Computed values

Formula, Symmetry, Method, Density [g/cm³], Energy above competing phases [meV/atom], Cohesive energy [eV/atom], States at Fermi level [per eV per atom]
Pt2BaRaP2, P21, r²SCAN, 8.75, 5, 4.79, 0.04
SnPt6Zr, Fm-3m, r²SCAN, 17.58, 47, 6.07, 0.20